| formula | space group | system | method | result | lab value |
|---|---|---|---|---|---|
| ZrN | P6₃/mmc, #194 | - | r2SCAN meta-GGA | energy of formation -1.93 eV per atom | ZrN (fcc metal lattice, Fm-3m): formation enthalpy -365.3 kJ/mol (298 K) |
| IrLa₃O₇ | Cmcm, #63 | - | r2SCAN meta-GGA | energy of formation -2.86 eV per atom | - |
| AlTa₃C₂ | R3m, #160 | (10-14) face | r2SCAN meta-GGA | surface energy 2.21 J/m² | - |
| pyrite-type MnS₂ | - | - | r2SCAN meta-GGA | density 3.56 g/cm³; energy above competing phases 64 meV/atom; cohesive energy 3.76 eV/atom | density 3.465 g/cm³ (pyrite type (C2)) |